Computed values

Formula  Symmetry  System  Method  Computed VBM–CBM gap [eV]
Au4In3Sb3(11-20) slab  P3m1, #156  d_slab = 9.1 Å  HSE06  0.00